First-principles data

hexagonal La2O3 in #164, Hf(La)–Hf(La) complex, charge -1, spin 1/2, about C1 symmetry, nucleus: La with 7 O at 2.29 to 2.66 Å, 6.62 Å from the atom with the most spin by r²SCAN on HSE06 geometries (remark: this charge is never the stable one; the cell is far too small for this state; the isotropic part lacks core polarization) → ¹³⁹La isotropic hyperfine coupling constant 22.3 MHz, b(¹³⁹La) (A∥ = a_iso + 2b) -0.41 MHz